Computed values

With PBEsol, we obtain for BaCaZn2Ge2 [P-3m1] a volume of 23.5 Å³/atom.